Computed values

## Be1 Cd1 Te2 [Pmn21]
r2SCAN+SOC results
VB spin splitting: 11 meV
VB spin-splitting coefficient α: 0.54 eV Å
CB spin splitting: 0.00 meV
coefficient α of the linear-in-k spin splitting in the conduction band: 0.18 eV Å